Calculated properties

crystal & case & functional & remark & Co–Cl Wiberg bond index \\
\hline
[CoCl$_{6}$]³⁻ in aqueous solution & octahedral, singlet & ωB97M-V/SMD//B3LYP-D4 with no outer waters & a closed shell was kept, though an open one is lower & 0.42 \\